Calculated properties

With PET-OMat-S (machine-learned potential), we obtain for Zr4CoPt in P4/mcc a bulk modulus of 119 GPa.
Calculations on V3Ru4Zn intermetallic in R-3m with DFT (PBEsol) yield a bulk modulus of 266 GPa.
Calculations on IrCo2Pt in P4/nmm with DFT (PBEsol) yield a bulk modulus of 260 GPa.
With DFT (PBEsol), we obtain for ZrGeO4 in I41/a a bulk modulus of 223 GPa. Experiment gives it a bulk modulus of 238 GPa.
With Stillinger-Weber (force field), we obtain for Cd3Hg2S4Se in I-4m2 a bulk modulus of 60 GPa.
With vdW-DF-cx, we obtain for Li2BaAsP in Fmm2 a bulk modulus of 42 GPa.
With MACE-MPA-0 (machine-learned potential), we obtain for CrIr2Ru3 intermetallic in Amm2 a bulk modulus of 345 GPa.
Calculations on SrCa2Te3 (strontium calcium telluride) in P-3m1 with DFT (PBEsol) yield a bulk modulus of 39 GPa.